Crystal & Space group & Case & Functional & Remark & Result \\
\hline
gas-phase reaction MgCpEt → MgCp + Et & - & - & ωB97M(2)//PBE0-D3(BJ) & not checked against measurements & bond dissociation enthalpy at 298 K 235.7 kJ/mol \\
amorphous multicomponent oxide with In, Ga and Zn cations in a mole ratio of 2:2:1 & - & Ga atom (neighbours O at 1.84, 1.92, 1.95, 2.02 and 2.17 Å; nearest metal Zn at 3.08 Å; 2.49 Å from the defect) at interstitial H (charge +1; as a hydroxyl; nearest metals Ga at 2.5 Å, Zn at 2.6 Å, In at 2.8 Å, In at 2.8 Å and In at 3.0 Å) & HSE06 on r2SCAN geometries & such values missed their lab check; a learned potential made the glass; the sign means little, as η is near 1 & C_Q (e²qQ/h) of ⁷¹Ga -17.1 MHz; EFG asymmetry parameter η 0.97 \\
bare W(110) slab & - & reaction HfCl4 → HfCl3* + Cl* at a full inhibitor layer of acetylacetone (enol) (bound by Hacac → C5H7O2* + ½ H2; 2.7 per nm²), 1.48 nm² surface unit cell & rev-vdW-DF2//r2SCAN+rVV10 & not checked against measurements & energy of the adsorbed products relative to the separated reactants -0.04 eV \\
amorphous InGaZnO$_{4}$ with a low mass density of 5.53 g cm⁻³ & - & O atom (of a hydroxyl; neighbours In at 2.10 Å (which has 5 O), In at 2.10 Å (6 O); H at 0.990 Å; 0.99 Å from the defect) at interstitial H (charge +1; as a hydroxyl; nearest metals Ga at 2.5 Å, In at 2.7 Å, In at 2.7 Å, In at 2.8 Å and Zn at 3.1 Å), broadened by 1 eV, energy scale aligned to the experimental peak of ZnO & r2SCAN with a full core hole & not checked against measurements; a learned potential made the glass & maximum cross-section σ$_{max}$ of the 1st of 2 O K-edge absorption peaks 0.66 Mb; O K-edge XAS intensity at the top of peak 2 of 2 (as a cross section) 1.50 Mb \\
reaction Ru(Me-amd)2(CO)* → Ru(Me-amd)2* + CO* on Ru(10-15) & - & Me-amd: N,N'-dimethylacetamidinate & rev-vdW-DF2 & an earlier saddle may be higher & Ru-O separation at the saddle point for the dissociating bond 3.29 Å; imaginary frequency of the transition state (magnitude, rigid slab) 57 cm⁻¹; net Bader charge on the adsorbate in the activated complex -0.90 e; change in forward activation energy on including zero-point energy -0.03 eV \\
bare WC(0001), ending in W & - & surface W atom (bonded to 3 C; level with the surface's top heavy atom; one of 12 alike) & r2SCAN ΔSCF on r2SCAN+rVV10 geometries & its lab check passed, but had no case like this; the slab is probably too thin, so it may be 0.4 eV off; its calibration, in a metal, may not carry over & tungsten 4f7/2 electron binding energy below the Fermi level after calibration against a single experimental peak 31.30 eV \\
gaseous NiCl2(SMe2) & - & - & ωB97M-V//PBE0-D3(BJ) & - & ground-state multiplicity 3 \\
GaP & - & Cu replacing Ga (CuGa), charge state -2, free-carrier scattering neglected & PBEsol (partly with r2SCAN force constants) + T-matrix and Boltzmann transport & the same calculation in r2SCAN missed its lab check on dopants that give free carriers; the defect's scattering is probably a little low; the change in the bonds probably reaches beyond the atoms calculated & κ$_{L}$ at room temperature with 1 × 10¹⁷ defects/cm³ 96.9 W/(m K); k$_{L}$ (300 K, defect conc. 1e18 cm⁻³) 96.7 W/(m K); phonon contribution to the thermal conductivity at room temperature with 1 × 10¹⁹ defects per cm³ 94.3 W/(m K); phononic thermal conductivity at room temperature with 1 × 10²⁰ defects per cubic centimeter 77.4 W/(m K); phononic thermal conductivity at room temperature with 1 × 10²¹ defects per cubic centimetre 39.5 W/(m K) \\
a-In-Zn-O (cation ratio In:Zn = 1:1) & - & In atom (bonded to 6 O; 3.90 Å from the defect) at interstitial H (charge +1; as a hydroxyl; nearest metals Zn at 2.4 Å, Zn at 2.6 Å, In at 2.6 Å, In at 2.8 Å and In at 3.0 Å) & LAK on r2SCAN geometries & such values missed their lab check, which had only other elements; a learned potential made the glass & QCC C_Q for In-115 116 MHz \\
tetragonal Mo2B & I4/mcm & - & RPBE//rev-vdW-DF2 & not checked against measurements & enthalpy of formation at 298 K (harmonic approximation) -0.334 eV per atom \\
ZnSe & #216 & (111) intrinsic stacking fault, in-plane biaxial strain of +2% (positive = tensile), periodic array with 45 Å spacing & r2SCAN meta-GGA & not checked against measurements & theoretical band gap of the perfect crystal 1.638 eV \\
amorphous In-Ga-Zn oxide (In:Ga:Zn = 1:1:2) & - & O atom (bonded to 4 Zn; 3.32 Å from the defect) at an O vacancy holding one H (charge +1; as H on metal; the missing O was bonded to 1 Ga and 2 Zn; nearest metals Zn at 1.7 Å, Zn at 1.8 Å, Ga at 2.6 Å, Zn at 3.1 Å and Ga at 3.2 Å) & r2SCAN meta-GGA & such values missed their lab check; a learned potential made the glass & ¹⁷O quadrupole coupling constant (C_Q) -1.43 MHz; EFG asymmetry parameter η 0.33 \\
scission of surface-bound CF$_{3}$C(O)$_{2}$CC(CF$_{3}$)O into surface-bound CC(CF$_{3}$)O and CF$_{3}$C(O)O on Rh(211) & - & - & rev-vdW-DF2 & this method missed its lab check & energy barrier for the surface reaction from the adsorbed initial state 0.31 eV \\
fluorite-type CoSi$_{2}$ & - & O diffusing interstitially, path: the lowest for long-range travel & RPBE & not checked against measurements & lowest eigenvalue of the saddle-point elastic dipole tensor relative to the orientation-averaged ground state (positive for lattice expansion) -3.9 eV; intermediate principal component of the activation elastic dipole, saddle point minus orientation-averaged ground state (positive if it expands the crystal) -1.6 eV; max. principal value of the migration dipole tensor, transition state minus orientational average of the ground state (> 0 for expansion) 5.9 eV \\
(100) surface of Si$_{0.5}$Ge$_{0.5}$ in the 2×1 reconstruction with one Cl at each end of every dimer & - & etch step (*Ge)SiCl3 → *GeCl + SiCl2(g) (SiCl2 leaving; once the site has reacted with 2 HCl), 1.22 nm² cell, at the silicon atom that initially has bonds of 2.03, 2.03 and 2.04 Å to chlorine and 2.43 Å to germanium and loses the 2.03 and 2.43 Å bonds & HSE06-D3(BJ)//r2SCAN+rVV10 & r2SCAN+rVV10 missed its lab check on barriers; includes the strain of a crowded layer; one random arrangement of the alloy & activation energy E$_{a}$ 2.01 eV \\
h-BN on monolayer WSe2 & - & model's 84 N atoms bonded to three B in the h-BN in a stack & PBEsol on HSE06+D3(BJ) geometries & atoms' shifts narrowly missed their lab check; one small model of the interface & mean initial-state N 1s binding-energy shift (relative to the mean line inside the h-BN) 0.01 eV; lowest initial-state N 1s binding-energy shift (relative to the mean line inside the h-BN) 0.00 eV; highest initial-state N 1s binding-energy shift (relative to the mean line inside the h-BN) 0.03 eV \\